Within TASK, the CuMnZr2(110) surface (space group P4/mmm) (4.5 Å film) is found to have a density of states within about 0.2 eV of the Fermi level of 0.727 states/eV per atom, a spin polarisation near the Fermi level of -27.24 % and a largest spin moment on one atom of 3.569 μB.

the AlPt5(101) surface (space group P4/mmm) (10.8 Å film) was studied in MGGAC, where its density of states within about 0.2 eV of the Fermi level equals 0.790 states/eV per atom.

A (0001) surface slab of Al2Ge2Yb (about 14 Å thick, with Cd for the outermost Al) was studied in rMS-RPBEl (remark: doubtful), where its density of states within about 0.2 eV of the Fermi level equals 0.484 states/eV per atom.

Within r2SCAN+rVV10, the Heusler InMgNi2(110) surface (8.6 Å film) is found to have a density of states within about 0.2 eV of the Fermi level of 0.485 states/eV per atom.

the Ca8Y(001) surface (space group I4/mmm) (5.4 Å film) was studied in HSE06 (remark: doubtful), where its density of states within about 0.2 eV of the Fermi level equals 1.046 states/eV per atom.

Within HSE06, the C4Nb3W(11-20) surface (space group R-3m) (7.8 Å film) is found to have a density of states within about 0.2 eV of the Fermi level of 0.354 states/eV per atom.

the AuBiCuIn(11-20) surface (space group P3m1) (8.7 Å film) was studied in rev-vdW-DF2, where its density of states within about 0.2 eV of the Fermi level equals 0.546 states/eV per atom.

HfPtSr (space group P4/nmm) was studied in r2SCAN+SOC, where its density of states within about 0.2 eV of the Fermi level equals 0.856 states/eV per atom.

the Cu6Pd5Pt(010) surface (space group Cmmm) (12.6 Å film) was studied in r2SCAN (remark: doubtful), where its density of states within about 0.2 eV of the Fermi level equals 0.987 states/eV per atom.

An atomically thin sheet of Hf3Se8Ta (space group P2/m) (2 layers) was studied in MS-B86bl, where its density of states within about 0.2 eV of the Fermi level equals 0.289 states/eV per atom.

Within HSE06, the CoGeHf(001) surface (space group Pnma) (7.1 Å film) is found to have a density of states within about 0.2 eV of the Fermi level of 0.396 states/eV per atom.

the CrIrSiV(110) surface (space group F-43m) (8.2 Å film) was studied in r2SCAN (remark: doubtful), where its density of states within about 0.2 eV of the Fermi level equals 0.650 states/eV per atom, its spin polarisation near the Fermi level equals -49.89 % and its largest spin moment on one atom equals 3.142 μB.

Within r2SCAN, the (11-20) surface of Ti2RhN (space group R-3m) (8.7 Å film) is found to have a density of states within about 0.2 eV of the Fermi level of 0.807 states/eV per atom.

AgInLa4 (space group P4/mmm) was studied in r2SCAN+D3(BJ)-ATM, where its density of states within about 0.2 eV of the Fermi level equals 1.084 states/eV per atom.

Within HSE06, a (10-11) surface slab of AlZn4 (about 10 Å thick ({733} on the underlying cubic axes), with Li for the outermost Zn) (remark: doubtful) is found to have a density of states within about 0.2 eV of the Fermi level of 0.319 states/eV per atom.

The (100) surface of NiAg2Zn5 (space group I4/mmm) (8.0 Å film) was studied in HSE06 (remark: doubtful), where its density of states within about 0.2 eV of the Fermi level equals 0.235 states/eV per atom.

the Ag3Ga2Zn3(010) surface (space group C2/m) (8.5 Å film) was studied in r2SCAN (remark: doubtful), where its density of states within about 0.2 eV of the Fermi level equals 0.231 states/eV per atom.

the Co2Ir2Ru(10-10) surface (space group P-3m1) (6.9 Å film) was studied in r2SCAN (remark: doubtful), where its density of states within about 0.2 eV of the Fermi level equals 0.936 states/eV per atom, its spin polarisation near the Fermi level equals -19.00 % and its largest spin moment on one atom equals 2.110 μB.

Co7IrNi2 (space group C2/m) was studied in PBEsol, where its density of states within about 0.2 eV of the Fermi level equals 1.203 states/eV per atom, its spin polarisation near the Fermi level equals -56.48 %, its shear modulus (Hill average) equals 118.0 GPa, its Young's modulus (Hill average) equals 305.2 GPa, its largest spin moment on one atom equals 1.773 μB and its Poisson's ratio (Hill average) equals 0.293.

Within LDA, a (110) film of V2Ga (about 11 Å thick) is found to have a density of states within about 0.2 eV of the Fermi level of 1.081 states/eV per atom, a spin polarisation near the Fermi level of -7.24 % and a largest spin moment on one atom of 0.643 μB.

the GeRhRuTa(100) surface (space group I-4m2) (8.0 Å film) was studied in HSE06, where its density of states within about 0.2 eV of the Fermi level equals 0.508 states/eV per atom.

Within HSE06, the NiPTa4(101) surface (space group P4/mcc) (5.7 Å film) is found to have a density of states within about 0.2 eV of the Fermi level of 0.676 states/eV per atom.

Within r2SCAN+D3(BJ), the Ca2GeRhSn(010) surface (space group C2/m) (8.8 Å film) is found to have a density of states within about 0.2 eV of the Fermi level of 0.479 states/eV per atom.

Within PBEsol, the CuNi2Sb(110) surface (space group Fm-3m) (10.4 Å film) is found to have a density of states within about 0.2 eV of the Fermi level of 0.611 states/eV per atom.

Within LDA, the PtSn4(001) surface (space group P4/nbm) (11.2 Å film) (remark: doubtful) is found to have a density of states within about 0.2 eV of the Fermi level of 0.432 states/eV per atom.

An atomically thin sheet of Te4VZr (space group P2/m) (1 layer) was studied in HSE06+D3(BJ) (remark: doubtful), where its density of states within about 0.2 eV of the Fermi level equals 0.231 states/eV per atom and its spin polarisation near the Fermi level equals 28.24 %.

Within PBEsol+U, the (100) surface of rutile VO2 (space group P42/mnm) (6.8 Å film) is found to have a density of states within about 0.2 eV of the Fermi level of 0.241 states/eV per atom, a spin polarisation near the Fermi level of 100 % and a largest spin moment on one atom of 1.676 μB.

Within r2SCAN+SOC, the (100) surface of MgIrP (space group Pnma) (9.5 Å film) is found to have a density of states within about 0.2 eV of the Fermi level of 0.317 states/eV per atom.

Within PBEsol, the Ga3PdSn(010) surface (space group P21/m) (3.9 Å film) is found to have a density of states within about 0.2 eV of the Fermi level of 0.392 states/eV per atom.

Within PBEsol, the Ga2Ta3Zr(110) surface (space group Fmm2) (4.5 Å film) is found to have a density of states within about 0.2 eV of the Fermi level of 0.794 states/eV per atom.

Within LDA, a (110) surface slab of CdO (about 11 Å thick, with Hg for the outermost Cd) is found to have a density of states within about 0.2 eV of the Fermi level of 0.177 states/eV per atom.

the Co3FePd2(10-10) surface (space group P-3m1) (9.1 Å film) was studied in HSE06, where its density of states within about 0.2 eV of the Fermi level equals 0.301 states/eV per atom, its spin polarisation near the Fermi level equals -22.96 % and its largest spin moment on one atom equals 3.186 μB.